DFT results

## a free-standing (010) film of 6 cation layers cut from monoclinic (P21/c) ZrO2, at +1.5% biaxial strain, bare
LDA on r2SCAN+rVV10 geometries results
remark: not checked against measurements
surface energy γ (mean of both faces, relative to the equally strained crystal): 1.68 J/m²
energy relative to the unstrained bulk monoclinic (P21/c) phase: 505.7 meV per cation
parent-crystal energy at the film's strain, referenced to the bulk monoclinic P21/c phase at zero strain: 24.7 meV per cation
size of the vacuum-level shift from one face to the other: 0.00 eV